First-principles data

Calculations on a near-interface O vacancy with added SH, for a-Al2O3 on a-InGaZnO4 (0.6 angstroms inside the Al2O3 (amorphous) from interface 1) with HISS (remark: one site in one model; a lower structure may be missing; the passivant doesn't stay bonded at the defect; includes a wider rearrangement of the stack; an unsure charge correction; not checked against measurements) yield a SH binding energy Eb (free-radical reference, EF at the a-InGaZnO4 VBM, positive = bound) of 3.96 eV.
Calculations on the gas-phase dissociative ionization e⁻ + Si(vinyl)Cl3 → Si(vinyl)Cl2 + Cl⁺ + 2 e⁻ with PBE0-D3(BJ)//ωB97X-D3(BJ) (remark: not checked against measurements) yield a thermodynamic threshold (T = 0 K) of 17.60 eV.
With TASK, we obtain for hcp Ca (space group P63/mmc) (remark: not checked against measurements) a ρ₀λ product along a (constant mean free path approximation) of 13.7 ×10⁻¹⁶ Ω m², a ρ₀λ product along c (constant mean free path approximation) of 14.0 ×10⁻¹⁶ Ω m² and an orientation-averaged ρ₀λ figure of merit in the constant-mean-free-path approximation of 13.8 ×10⁻¹⁶ Ω m².
Calculations on the transition state in the aqueous cleavage of the Sc-O bond of Sc(OH)F(H2O)-OSc(OH)2(H2O) (a cluster model of Sc2O3) by acid hydrolysis with H3O⁺ (3 further explicit waters, etchant at 1 mol/L, hydrolysis; at this point: Sc-O breaks) with ωB97M-V/SMD//B3LYP-D4 yield a Wiberg bond index of the Sc–O bond to the leaving group of 0.08, an intrinsic atomic orbital partial charge on the central scandium atom of 1.47 e and a leaving O atom charge (IAO) of -0.86 e.
Calculations on Ge:Sb (Fd-3m, [Sb] = 6.8×10²⁰ cm⁻³, 1.56% of Ge sites) (neutral dopants on a regular lattice, r2SCAN cell of the dopant-free crystal, SOC off, L valley used for the CBM) with LAK on r2SCAN geometries (remark: not checked against measurements; the sampled k-points may miss some valleys) yield a penetration of the Fermi level into the conduction band of the impurity-free host with as many electrons in a uniform positive background of 0.374 eV.
Calculations on GeCl4/NiSi(010), clean surface, Pnma setting (b shortest) (adsorbed as the whole molecule, 0.89 per square nanometre) with r2SCAN+rVV10 (remark: partly dissociated, with a bond stretched by over 18%; the thin slab distorts; the surface is metastable, as it has a lower form; at best metastable, as a reacted form is lower in r2SCAN+rVV10) yield a slab deformation energy of 0.28 eV, an adsorbate deformation energy of 4.27 eV, an interaction energy of the strained adsorbate and surface in the distortion/interaction analysis of -7.26 eV, an Ec^nl contribution to E_ads of -0.57 eV, a zero-point energy change upon adsorption (ΔZPE) of 0.00 eV and a highest adsorbate harmonic frequency of 414 cm-1.
Calculations on GaN (space group P63mc) (wurtzite structure, in shear on (11-20) along [0001], other stresses relaxed) with DFT-r2SCAN (remark: this method missed its lab check; in r2SCAN an instability sets in before the peak) yield an ideal shear strength τ_max (first peak of true stress vs. strain) of 28.8 GPa and a theoretical strength as a fraction of the shear modulus (τth/μ) of 0.298.
With r2SCAN+rVV10, we obtain for a surface Si atom (bonded to 3 Si, and to O of the adsorbate; 0.2 Å below the adsorbate-free surface's top heavy atom) beside reacted Si(OEt)4 (split into C6H15O3Si (on Si) and C2H5O (on Si)) on clean Si(100)-p(2×2) with buckled dimers (at a coverage of 0.85/nm²) (remark: other products may be lower) a shortest Si–Si bond length of 2.37 Å, a largest bond length d(Si–Si) of 2.43 Å and a surface–adsorbate Si–O bond length of 1.67 Å.
With PBEsol (partly with r2SCAN force constants) + T-matrix and Boltzmann transport, we obtain for vanadium substituting for Ga in ZnInGaO4 (zinc indium gallium oxide) (space group R3m, No. 160) (ordered cell, q = +2, no phonon-electron scattering, n_def = 1e20 cm⁻³, isotropic average) (remark: the same calculation in r2SCAN missed its lab check on dopants that give free carriers; the real, disordered material conducts heat much less well) a LTC at 300 K with the defect modelled solely by its mass difference ΔM of 23.1 W/m-K.
Calculations on substitutional Mg (Cu site) at the 1/2⟨110⟩ dislocation of 60° character in Cu (space group Fm-3m, No. 225) (Burgers vector b = 1/2⟨110⟩, ξ = ⟨110⟩, glide on (111), linear defect density of 1 per 7.6 Å) with DFT-PBEsol (remark: the same calculation in r2SCAN missed its lab check) yield a binding energy to the dislocation (positive = attractive) of 0.32 eV.
With RPBE//r2SCAN+rVV10, we obtain for the reaction Si(NCO)4 → Si(NCO)3* + NCO* on clean molybdenum (110) surface (A = 1.12 nm² per cell) (remark: r2SCAN+rVV10 missed its lab check on barriers) an energy barrier with respect to the adsorbed state of 0.98 eV and a transition-state level, with the zero of energy at the separated reactants of -0.82 eV.
With CCSD(T)//ωB97X-D3(BJ), we obtain for the gas-phase dissociative electron attachment e⁻ + SiH(NMe2) → SiH⁻ + NMe2 (remark: not checked against measurements) a thermodynamic threshold (T = 0 K) of 2.87 eV.
With DFT-r2SCAN, we obtain for an O atom (bonded to 1 Ga and 3 Zn; 3.15 Å from the defect) at an O vacancy holding one H (charge -1; as H on metal; the missing O was bonded to 1 In, 1 Ga and 1 Zn; nearest metals Ga at 1.9 Å, Zn at 1.9 Å, In at 2.2 Å, In at 3.5 Å and Ga at 3.5 Å) in a-InGaZnO (In:Ga:Zn = 2:1:2) (remark: not checked against measurements; a learned potential made the glass; it may ionize in a larger cell; metals trap two of the electrons, and in HSE06 such forms are almost never as stable as charge +1; without the cell's charged background, about 0.2 eV higher per unit of positive charge; with the core hole its sign may differ) an initial-state contribution to the O 1s binding energy shift from the average over O atoms in the defect-free film of 0.07 eV and an initial-state chemical shift of the O 1s XPS binding energy from the same atom's defect-free value of 0.01 eV.
With r2SCAN+rVV10, we obtain for the band of the antisymmetric N-H stretch of weakly hydrogen-bonded NH2 bonded to Si (one mode per cell) at the reacting site before the step N-H* + SiH2I2 → N-SiH2I* + HI on β-Si3N4(0001) with NH2 and NH coverages of 6.0 and 6.0 nm⁻² (in-plane cell area of 1.5 nm²) (remark: such values missed their lab check in r2SCAN+rVV10; rough for a hydrogen-bonded group) an anharmonic wavenumber ν̃_anh (Morse approximation) of 3442 cm-1.
Calculations on a free-standing (011) film of 8 cation layers cut from polar orthorhombic (Pca21) Hf0.5Zr0.5O2 (polar axis c, Hf and Zr in alternate planes, with 1 × (Cl⁻ added on the positive face and H⁺ added on the negative face) per 37 Å² cell) with r2SCAN on r2SCAN+rVV10 geometries (remark: not checked against measurements; rough, as the bare film leaves this phase) yield a ΔE_rxn per pair of charges added to the faces (clean-slab reference, HCl consumed, exothermic if negative) of -1.439 eV.
With ωB97M-V//r2SCAN+rVV10, we obtain for the reaction C4H12NSi* + H2O → C4H13NOSi + H* at a full inhibitor layer of bis(dimethylamino)dimethylsilane (bound by SiMe2(NMe2)2 + H* → SiC4H12N* + C2H7N; 3.1 per nm²) on amorphous Ta2O5 surface bearing 4.7 OH groups per nm² (A = 1.27 nm² per cell) (remark: r2SCAN+rVV10 missed its lab check on layers' densities and losses; one patch of a glass that a learned potential made; the slab has a lower form) a reaction energy to the adsorbed products, relative to the separated reactants of -0.30 eV, an E(separated products) − E(separated reactants) of 0.79 eV and a product desorption energy of 1.09 eV.
Calculations on (benzene)(1,3-cyclohexadiene)ruthenium adsorbed on a full inhibitor layer of bis(dimethylamino)dimethylsilane (bound by SiMe2(NMe2)2 + H* → SiC4H12N* + C2H7N; 2.1 per nm²), less one molecule per cell, on amorphous SiO2 surface bearing 4.1 OH groups per nm² (A = 1.45 nm² per cell) with transition-state theory on ωB97M-V//r2SCAN+rVV10 (remark: not checked against measurements; one patch of a glass that a learned potential made; the reference layer relaxed to a lower form; the slab has a lower form; with estimated vibrations) yield an Arrhenius Ea for molecular desorption at 250 °C of 0.82 eV, a base-10 logarithm of the rate constant for desorption of the intact molecule in s⁻¹ at 150 °C of 8.1, a base-10 logarithm of the rate constant for desorption of the intact molecule in s⁻¹ at 250 °C of 10.0 and a base-10 logarithm of the rate constant for desorption of the intact molecule in s⁻¹ at 350 °C of 11.2.
With B2GP-PLYP-D3(BJ)//ωB97X-D3(BJ), we obtain for gaseous acnac (name: the neutral radical of the 4-methylamino-3-penten-2-onato ligand) (remark: not checked against measurements) a first vertical ionization energy of 8.51 eV, a first adiabatic ionization energy (cation relaxes to a rearranged structure) of 5.95 eV and a vertical electron affinity of 1.95 eV.
Calculations on polar orthorhombic (Pca21) ZrO2 with Sb on 6.25% of the cation sites and compensating vacancies on 1.56% of the O sites (stress-free, one quasi-random Zr30Sb2O63 cell) with DFT-HSE06 (remark: not checked against measurements) yield a VRH bulk modulus of 190 GPa and a shear modulus G (VRH) of 99 GPa.
Calculations on the Mg⁺ + Br + 2e⁻ channel of gas-phase MgBr electron ionization with CCSD(T)//ωB97X-D3(BJ) (remark: not checked against measurements) yield a thermodynamic threshold (T = 0 K) of 10.21 eV.
With r2SCAN+rVV10, we obtain for wurtzite-structure GaN with 50% of its cation sites occupied by Y (cell and ions relaxed to zero stress, single Ga24Y24N48 SQS cell) (remark: not checked against measurements) a low-frequency dielectric constant for E ⊥ c, clamped cell of 13.12 and an εzz (static, z ∥ c) at constant strain of 17.82.
Calculations on Ni_4/TiN(111)-Ti (clean surface, Ti-terminated) (lowest-lying isomer found, unreacted with the support) with r2SCAN+rVV10 (remark: this method missed its lab check; the slab's magnetism may be an artefact) yield a ΔE per atom relative to bulk metal of 0.10 eV, an energy released per atom on forming the adsorbed cluster from free gas-phase atoms (positive if exothermic) of 4.75 eV and a splitting energy into 2-atom + 2-atom adsorbed clusters of 0.55 eV.
Calculations on an 8-layer stack of MoSe2 in AbA BcB CaC AbA BcB CaC AbA BcB stacking (sites lettered from the bottom, anions in capitals) with DFT (LDA) (remark: not checked against measurements) yield a valence-band maximum (VBM) vs. vacuum above the slab of -5.273 eV and an energy of the conduction band bottom with the top-side vacuum level set to zero of -4.726 eV.
Calculations on the aqueous half-reaction [MoOF2(OH)2]⁻ + H2O + e⁻ ⇌ [MoF2(OH)4]²⁻ with r2SCAN-D4/SMD//B3LYP-D4 with 12 explicit outer waters (remark: the method's mean absolute error on like measurements is 0.30 V) yield an E⁰ vs. standard hydrogen electrode of -0.91 V.